Computed values

## HfZrSe$_4$ in C2/m
r²SCAN+rVV10 results
electron mass (along b): 0.33 m_e
electron mass (at 3° from c): 0.38 m_e
electron mass (at 3° from the normal to the bc plane): 0.85 m_e

## Cu3NbSe2S2 in Cmm2
r2SCAN meta-GGA results
energy of formation: -0.67 eV/atom

## VMnCo$_4$Si$_2$ in R$\bar{3}$m
r2SCAN meta-GGA results
remark: metallic, and in good metals electrons carry most of the heat
bulk over shear modulus: 1.92
longitudinal sound speed: 7.26 km/s
transverse sound speed: 4.02 km/s
mean sound speed: 4.48 km/s
Debye temperature: 599 K
minimum lattice thermal conductivity: 1.7 W/(m K)

## NiPtO$_4$ in Cmmm
r²SCAN+U results
states at Fermi level with spin-orbit coupling: 0.07 per eV per atom

## IrPtBi$_6$ in C2/m
r²SCAN+rVV10 results
electrons per atom (filled shells, Ir 5d): 8.1
band centre from the Fermi level (filled shells, Ir 5d): -3.00 eV
electrons per atom (filled shells, Pt 5d): 9.0
band centre from the Fermi level (filled shells, Pt 5d): -3.97 eV
electrons per atom (filled shells, Bi 6s): 1.8
band centre from the Fermi level (filled shells, Bi 6s): -11.35 eV

## CoCl$_2$·6H$_2$O in C2/m
r²SCAN+U+rVV10 results
mean spins with what they induce (Co): 3 μB

## HfZr$_2$InC in P4/mmm
r2SCAN meta-GGA results
interband ε2 (3 eV): 24
interband ε2 (5 eV): 8.0

## Pd$_{13}$S$_3$ in Fd$\bar{3}$m
r2SCAN meta-GGA results
unscreened plasma energy of free electrons: 2.85 eV
plasmonic quality −ε1/ε2 at 633 nm: 0.20
sunlight absorbed by an opaque piece: 39 %
daylight through a 10 nm film: 28 %
mean interband ε2 from 800 to 2500 nm: 47

## PaHCl in R$\bar{3}$m
r²SCAN+rVV10 results
reflectance (450 nm): 33 %
reflectance (550 nm): 34 %
reflectance (633 nm): 43 %
reflectance (650 nm): 45 %

## NaBa3Y3Si6O20 in Ama2
HSE06 hybrid DFT results
calculated least direct gap: 6.55 eV
calculated band gap with spin-orbit coupling: 6.48 eV

## Ti$_5$RhZn$_4$ in P4/mmm
r2SCAN meta-GGA results
states at the Fermi level: 0.53 per eV per atom

## K$_3$Sb$_4$O$_{10}$(BO$_3$) in P$\bar{1}$
r2SCAN meta-GGA results
mean Bader charge (K): 0.88 e
mean Bader charge (Sb): 3.10 e
mean Bader charge (B): 2.43 e
mean Bader charge (O): -1.34 e